DFT results

With DFT-PBEsol, we obtain for the (110) surface of PtNi5 (P4/mmm) (5.5 Å film) an E_vac − E_F of 5.20 eV. Calculations on monoclinic Au4Cu2Zn3(001) surface (C2/m) (t_film = 5.9 Å) with DFT-HSE06 yield an E_vac − E_F of 4.56 eV. With DFT-r2SCAN, we obtain for rhombohedral Ir2PdY4(10-11) surface (R-3m) (t_film = 8.2 Å) an E_vac − E_F of 2.74 eV. With DFT (LDA), we obtain for tetragonal Ca5Mg(110) surface (P4/mmm) (t_film = 8.4 Å) an E_vac − E_F of 2.71 eV. With vdW-DF-cx, we obtain for hexagonal Ag6CaLa2(10-10) surface (P6/mmm) (t_film = 7.1 Å) an E_vac − E_F of 3.23 eV. With DFT-HSE06, we obtain for rhombohedral Ge2Ni3(0001) surface (R-3m) (t_film = 18.3 Å) an E_vac − E_F of 4.71 eV. Calculations on orthorhombic Ag2CaMg5(010) surface (Immm) (t_film = 13.0 Å) with DFT-r2SCAN yield an E_vac − E_F of 3.38 eV. With DFT-HSE06, we obtain for tetragonal FeRu2V5(100) surface (I4/mmm) (t_film = 6.2 Å) an E_vac − E_F of 4.77 eV. With DFT-r2SCAN, we obtain for orthorhombic Al3Cu2HfNiSc2(010) surface (Amm2) (t_film = 17.9 Å) an E_vac − E_F of 3.60 eV. Calculations on tetragonal AlAuCa(100) surface (P4/nmm) (t_film = 10.7 Å) with DFT-r2SCAN yield an E_vac − E_F of 3.69 eV. With r²SCAN+D3(BJ)-ATM, we obtain for tetragonal GaMg4Sn(101) surface (P4/mmm) (t_film = 15.2 Å) an E_vac − E_F of 3.66 eV. Calculations on hexagonal AlAuC2V4(11-20) surface (P-6m2) (t_film = 7.2 Å) with r²SCAN+SOC yield an E_vac − E_F of 4.05 eV.